Simulation summary

F_ad on Rh(211) by detailed balance with unit sticking on r2SCAN+rVV10//rev-vdW-DF2 (remark: the same calculation in rev-vdW-DF2 missed its lab check on binding energies; the slab's lower magnetic state isn't used) => log10 k_des(200 °C) in s⁻¹ -30.3, log10 k_des(300 °C) in s⁻¹ -22.5, log10 k_des(400 °C) in s⁻¹ -17.1
HN(CH3)2* on Si-terminated Mo3Si(110) by detailed balance with unit sticking on r2SCAN+rVV10//rev-vdW-DF2 (remark: the same calculation in rev-vdW-DF2 missed its lab check on binding energies) => log10 k_des(200 °C) in s⁻¹ 4.5, log10 k_des(300 °C) in s⁻¹ 6.7, log10 k_des(400 °C) in s⁻¹ 8.2
CH3CH(CH3)CH3 adsorbed on Al/Co-terminated CoAl(110) by detailed balance with unit sticking on optB88-vdW//rev-vdW-DF2 (remark: the same calculation in rev-vdW-DF2 missed its lab check on binding energies) => log10 k_des(200 °C) in s⁻¹ 10.1, log10 k_des(300 °C) in s⁻¹ 11.0, log10 k_des(400 °C) in s⁻¹ 11.6
CH3I on the Al-terminated (001) surface of θ-phase CuAl2 by detailed balance with unit sticking on r2SCAN+rVV10//rev-vdW-DF2 (remark: the same calculation in rev-vdW-DF2 missed its lab check on binding energies) => log10 k_des(200 °C) in s⁻¹ 9.6, log10 k_des(300 °C) in s⁻¹ 10.4, log10 k_des(400 °C) in s⁻¹ 10.9
CHCCHCHCHO adsorbed on Mo(110) by detailed balance with unit sticking on r2SCAN+rVV10//rev-vdW-DF2 (remark: the same calculation in rev-vdW-DF2 missed its lab check on binding energies) => log10 k_des(200 °C) in s⁻¹ -51.8, log10 k_des(300 °C) in s⁻¹ -39.1, log10 k_des(400 °C) in s⁻¹ -30.3
CoI2 adsorbed on CoSi(100) exposing both Co and Si atoms by detailed balance with unit sticking on rev-vdW-DF2 (remark: this method missed its lab check on binding energies) => log10 k_des(200 °C) in s⁻¹ -29.0, log10 k_des(300 °C) in s⁻¹ -20.9, log10 k_des(400 °C) in s⁻¹ -15.1
AlHI2/Cu(111) by detailed balance with unit sticking on optB88-vdW//rev-vdW-DF2 (remark: the same calculation in rev-vdW-DF2 missed its lab check on binding energies) => log10 k_des(200 °C) in s⁻¹ -5.6, log10 k_des(300 °C) in s⁻¹ -1.7, log10 k_des(400 °C) in s⁻¹ 0.9
CH3/W(110) by detailed balance with unit sticking on optB88-vdW//rev-vdW-DF2 (remark: the same calculation in rev-vdW-DF2 missed its lab check on binding energies) => log10 k_des(200 °C) in s⁻¹ -10.0, log10 k_des(300 °C) in s⁻¹ -5.3, log10 k_des(400 °C) in s⁻¹ -2.1
CO adsorbed on TiN(100) exposing both N and Ti atoms by detailed balance with unit sticking on optB88-vdW//rev-vdW-DF2 (remark: the same calculation in rev-vdW-DF2 missed its lab check on binding energies) => log10 k_des(200 °C) in s⁻¹ 6.5, log10 k_des(300 °C) in s⁻¹ 8.0, log10 k_des(400 °C) in s⁻¹ 9.0
SiH3I/HfSi(210) adsorption system (Si-terminated surface, crystal axes chosen so that b < c < a) by detailed balance with unit sticking on rev-vdW-DF2 (remark: this method missed its lab check on binding energies; some starts fell apart, so it may be short-lived) => log10 k_des(200 °C) in s⁻¹ -3.8, log10 k_des(300 °C) in s⁻¹ -0.3, log10 k_des(400 °C) in s⁻¹ 2.2
adsorbed AlH2(N(CH3)2) on Al3Sc(111) with Al/Sc termination by detailed balance with unit sticking on r2SCAN+rVV10//rev-vdW-DF2 (remark: the same calculation in rev-vdW-DF2 missed its lab check on binding energies) => log10 k_des(200 °C) in s⁻¹ -4.5, log10 k_des(300 °C) in s⁻¹ -0.7, log10 k_des(400 °C) in s⁻¹ 2.0
H2 adsorbed on Ru(10-15) by detailed balance with unit sticking on rev-vdW-DF2 (remark: this method missed its lab check on binding energies) => log10 k_des(200 °C) in s⁻¹ 7.9, log10 k_des(300 °C) in s⁻¹ 9.0, log10 k_des(400 °C) in s⁻¹ 9.7
cyclo[CH(SiH3)CHCHCHCH] adsorbed on Si-terminated hexagonal MoSi2(10-11) by detailed balance with unit sticking on rev-vdW-DF2 (remark: this method missed its lab check on binding energies) => log10 k_des(200 °C) in s⁻¹ 5.9, log10 k_des(300 °C) in s⁻¹ 8.0, log10 k_des(400 °C) in s⁻¹ 9.4
SiH3Cl adsorbed on the (010) surface of NiSi with mixed Ni/Si termination (lattice parameters b < a < c) by detailed balance with unit sticking on r2SCAN+rVV10//rev-vdW-DF2 (remark: the same calculation in rev-vdW-DF2 missed its lab check on binding energies; some starts fell apart, so it may be short-lived) => log10 k_des(200 °C) in s⁻¹ 4.7, log10 k_des(300 °C) in s⁻¹ 6.8, log10 k_des(400 °C) in s⁻¹ 8.2
AlH(N(CH3)2)2 adsorbed on Al-terminated Al3Ta(110) by detailed balance with unit sticking on rev-vdW-DF2 (remark: this method missed its lab check on binding energies) => log10 k_des(200 °C) in s⁻¹ -11.7, log10 k_des(300 °C) in s⁻¹ -6.2, log10 k_des(400 °C) in s⁻¹ -2.4
cyclo[C(CH3)(SiH3)CHCHCHCH] adsorbed on Sc/Si-terminated ScSi(010) (axes c < a < b) by detailed balance with unit sticking on rev-vdW-DF2 (remark: this method missed its lab check on binding energies; the program warned about an electronic state) => log10 k_des(200 °C) in s⁻¹ -4.1, log10 k_des(300 °C) in s⁻¹ -0.1, log10 k_des(400 °C) in s⁻¹ 2.6
CH3N(CH3)CH2C(CH3)O adsorbed on NiAl(110) exposing both Al and Ni atoms by detailed balance with unit sticking on r2SCAN+rVV10//rev-vdW-DF2 (remark: the same calculation in rev-vdW-DF2 missed its lab check on binding energies) => log10 k_des(200 °C) in s⁻¹ 2.3, log10 k_des(300 °C) in s⁻¹ 5.4, log10 k_des(400 °C) in s⁻¹ 7.6
C2H6* on Si-terminated CoSi2(111) by detailed balance with unit sticking on optB88-vdW//rev-vdW-DF2 (remark: the same calculation in rev-vdW-DF2 missed its lab check on binding energies) => log10 k_des(200 °C) in s⁻¹ 11.5, log10 k_des(300 °C) in s⁻¹ 11.7, log10 k_des(400 °C) in s⁻¹ 11.9
CH3OH adsorbed on Si-terminated PtSi(011) (axes b < a < c) by detailed balance with unit sticking on r2SCAN+rVV10//rev-vdW-DF2 (remark: the same calculation in rev-vdW-DF2 missed its lab check on binding energies) => log10 k_des(200 °C) in s⁻¹ 6.2, log10 k_des(300 °C) in s⁻¹ 7.9, log10 k_des(400 °C) in s⁻¹ 9.0
Ir(acac)(CO)2 adsorbed on Ir(111), acac: acetylacetonate by detailed balance with unit sticking on RPBE//rev-vdW-DF2 (remark: the same calculation in rev-vdW-DF2 missed its lab check on binding energies) => log10 k_des(200 °C) in s⁻¹ 8.7, log10 k_des(300 °C) in s⁻¹ 10.4, log10 k_des(400 °C) in s⁻¹ 11.5
SiH2Cl2 adsorbed on Si-terminated tetragonal WSi2(112) by detailed balance with unit sticking on rev-vdW-DF2 (remark: this method missed its lab check on binding energies) => log10 k_des(200 °C) in s⁻¹ 12.2, log10 k_des(300 °C) in s⁻¹ 12.7, log10 k_des(400 °C) in s⁻¹ 13.0
Al(CH3CH(CH2)CH3)2Cl/γ-TiAl(110) (Al-terminated) by detailed balance with unit sticking on optB88-vdW//rev-vdW-DF2 (remark: the same calculation in rev-vdW-DF2 missed its lab check on binding energies; some starts fell apart, so it may be short-lived) => log10 k_des(200 °C) in s⁻¹ 2.7, log10 k_des(300 °C) in s⁻¹ 5.5, log10 k_des(400 °C) in s⁻¹ 7.5
HMe-amd adsorbed on Si-terminated MnP-type RhSi(011) (axes b < a < c), HMe-amd: N,N'-dimethylacetamidine by detailed balance with unit sticking on rev-vdW-DF2 (remark: this method missed its lab check on binding energies) => log10 k_des(200 °C) in s⁻¹ -3.5, log10 k_des(300 °C) in s⁻¹ 0.1, log10 k_des(400 °C) in s⁻¹ 2.7
CH3 adsorbed on HfN(100) exposing both Hf and N atoms by detailed balance with unit sticking on r2SCAN+rVV10//rev-vdW-DF2 (remark: the same calculation in rev-vdW-DF2 missed its lab check on binding energies; the program warned about an electronic state) => log10 k_des(200 °C) in s⁻¹ -11.0, log10 k_des(300 °C) in s⁻¹ -6.5, log10 k_des(400 °C) in s⁻¹ -3.3
SiBrI3/TiSi(210) adsorption system (Si-terminated surface, crystal axes chosen so that b < c < a) by detailed balance with unit sticking on rev-vdW-DF2 (remark: this method missed its lab check on binding energies; an adsorbate has partly split; some starts fell apart, so it may be short-lived) => log10 k_des(200 °C) in s⁻¹ -8.0, log10 k_des(300 °C) in s⁻¹ -3.7, log10 k_des(400 °C) in s⁻¹ -0.8
adsorbed CO on β-phase Mo2N(001) with a mixed Mo–N termination by detailed balance with unit sticking on r2SCAN+rVV10//rev-vdW-DF2 (remark: the same calculation in rev-vdW-DF2 missed its lab check on binding energies) => log10 k_des(200 °C) in s⁻¹ -6.2, log10 k_des(300 °C) in s⁻¹ -2.3, log10 k_des(400 °C) in s⁻¹ 0.4
HMe-amd adsorbed on Co(0001), HMe-amd: N,N'-dimethylacetamidine by detailed balance with unit sticking on optB88-vdW//rev-vdW-DF2 (remark: the same calculation in rev-vdW-DF2 missed its lab check on binding energies) => log10 k_des(200 °C) in s⁻¹ 3.9, log10 k_des(300 °C) in s⁻¹ 6.6, log10 k_des(400 °C) in s⁻¹ 8.5
SiO* on Si-terminated TaSi2(10-12) by detailed balance with unit sticking on rev-vdW-DF2 (remark: this method missed its lab check on binding energies) => log10 k_des(200 °C) in s⁻¹ -11.3, log10 k_des(300 °C) in s⁻¹ -6.5, log10 k_des(400 °C) in s⁻¹ -3.1
chd adsorbed on Si-terminated C54-TiSi2(111), chd: 1,3-cyclohexadiene by detailed balance with unit sticking on r2SCAN+rVV10//rev-vdW-DF2 (remark: the same calculation in rev-vdW-DF2 missed its lab check on binding energies) => log10 k_des(200 °C) in s⁻¹ 9.3, log10 k_des(300 °C) in s⁻¹ 10.8, log10 k_des(400 °C) in s⁻¹ 11.9
C2H6 adsorbed on Ti5Si3(0001) exposing both Si and Ti atoms by detailed balance with unit sticking on optB88-vdW//rev-vdW-DF2 (remark: the same calculation in rev-vdW-DF2 missed its lab check on binding energies; the program warned about an electronic state) => log10 k_des(200 °C) in s⁻¹ 11.2, log10 k_des(300 °C) in s⁻¹ 11.8, log10 k_des(400 °C) in s⁻¹ 12.2
Al(CH3)2Cp adsorbed on Al/Rh-terminated RhAl(110) by detailed balance with unit sticking on optB88-vdW//rev-vdW-DF2 (remark: the same calculation in rev-vdW-DF2 missed its lab check on binding energies) => log10 k_des(200 °C) in s⁻¹ -2.3, log10 k_des(300 °C) in s⁻¹ 1.7, log10 k_des(400 °C) in s⁻¹ 4.4
SiCl2F2* on Si-terminated IrSi(011) (setting with b < a < c) by detailed balance with unit sticking on r2SCAN+rVV10//rev-vdW-DF2 (remark: the same calculation in rev-vdW-DF2 missed its lab check on binding energies) => log10 k_des(200 °C) in s⁻¹ 11.7, log10 k_des(300 °C) in s⁻¹ 12.4, log10 k_des(400 °C) in s⁻¹ 12.8